Simulation summary

[HSE06 ΔSCF on r²SCAN+rVV10 geometries] surface-fluorinated monoclinic HfO2(001) bearing 7.6 bridging fluorine atoms per square nanometer, surface Hf atom (bonded to 4 O and 2 F, and to Cl of the adsorbate; 0.9 Å below the adsorbate-free surface's top heavy atom) beside reacted SiCl4 (split into Cl3Si (on Hf and O) and Cl (on Hf)), adsorbed at an areal density of 0.95/nm² (remark: its lab check passed, but had no case like this; one of several forms of this termination; the surface is metastable, as it has a lower form; other products may be lower; less sure for a transition metal in a compound): core-level Hf 4f7/2 binding-energy shift (relative to the substrate's own line) = 0.66 eV